formula & space group & system & functional & remark & effective mass of electrons [m_e] \\
\hline
Ag3PSe4 & Pmn21 & under biaxial strain of +1.5% in the (001) plane & GGA-PBEsol & doubtful: the gap is so narrow that the bands may be inverted & 0.13 \\